Calculated properties

According to r²SCAN molecular dynamics, the recoil ejection of H from the surface of Si(111):H (1 H per top Si) + 1.7 HCl/nm² (1.15 nm² slab at 0 K, outermost H launched along the outward normal, 1 bond to substrate Si) (remark: not checked against measurements) has an outward E_kin of H after escape (estimate for 4.131 eV recoil) of 0.14 eV and an outward E_kin of H after escape (estimate for 5.403 eV recoil) of 1.53 eV.